Calculated properties

Within PBE+D3(BJ), ordered NbS₁.₅Se₀.₅ [P3m1, No. 156] is found to have a cell length a of 3.329 Å and a c lattice constant of 12.05 Å.
Within PET-OMAD-S (machine-learned potential), zirconium substituting for titanium in TiWSi₄ [F222, No. 22] (1 in 6) is found to have a substitutional energy of 0.44 eV.
HfZr3Ge2Si6 [C2] was studied in GGA-PBEsol, where its ρ equals 6.443 g/cm3, its average nearest-neighbour interatomic distance equals 2.656 Å, its cell length a equals 8.971 Å, its b-axis length equals 8.660 Å, its c lattice constant equals 5.082 Å and its angle between the a and c axes of the conventional cell equals 90.00 degrees.
Within r²SCAN, TaTiHf₄Nb₂Si₈ [Cmmm, No. 65] is found to have a ρ of 8.594 g/cm3, an average nearest-neighbour interatomic distance of 2.625 Å, a cell length a of 7.428 Å, a b-axis length of 9.318 Å, a c lattice constant of 7.556 Å and an average distance from Ti to its 4 nearest neighbors of 2.587 Å.
Within r²SCAN, the neutral titanium vacancy in delta-TiCu [P4/mmm, No. 123] (32-atom cell) is found to have a DOS within ~0.4 eV of EF of 1.146 states/eV per atom.
Within GGA-PBEsol, MgSiO₃(100) surface [C2/m, No. 12] (20.7 Å film) is found to have an average nearest-neighbour interatomic distance of 1.776 Å, a distance between the top and bottom atomic planes of the slab of 19.58 Å and a shortest interatomic distance of 1.624 Å.
Within r²SCAN, InScO₃(112̄0) surface [R3c, No. 161] (8.2 Å film) is found to have an E_surf of 1.55 J m-2.
Ta₂Nb₄CN₂ [C2, No. 5] was studied in GGA-PBEsol, where its DOS within ~0.4 eV of EF equals 0.353 states/eV per atom.
Within PBE+D3(BJ), the neutral aluminum vacancy (site 2 of 3) in Al₃BP₄ [Cm, No. 8] (32-atom cell, from the pure elements) (remark: doubtful: it includes the strain energy of another functional's geometry) is found to have a formation enthalpy of 3.30 eV.
A sheet of rhombohedral CrBr₃ (3 layers) was studied in rev-vdW-DF2, where its E_vac − E_CBM equals 4.94 eV.
Within GGA-PBE, NaLi₂Rh₃O₆ [C2/m, No. 12] is found to have a heat of formation of -1.20 eV per atom.
Si₃GeSn₂ [Imm2, No. 44] was studied in MACE-MPA-0 (machine-learned potential), where its atomic volume equals 25.3 Å³/atom.
Experimentally, HfC (phase not stated) has a mean surface energy of 1.825 J/m² (1773 K, multiphase equilibrium). B1 HfC(001) surface (7.0 Å film) was studied in r²SCAN (remark: doubtful: it includes the strain energy of another functional's geometry), where its E_surf equals 1.93 J m-2.
Within GGA-PBE, Cs2InAlBr2Cl4 [I4/mmm] is found to have a heat of formation of -1.56 eV per atom.
Within EAM (force field), Fe₃Ni₅ [P2/m, No. 10] is found to have a Voigt–Reuss–Hill shear modulus of 61.05 GPa and a VRH-averaged elastic modulus E of 161.4 GPa.
Within LDA+U, MgZnAl₄O₈ [F4̄3m, No. 216] is found to have a hole effective mass mh* harmonically averaged over directions of 2.145 mₑ and a formation energy referenced to the Fd3̄m phases of ZnAl₂O₄ and MgAl₂O₄ of -1.571 meV/atom.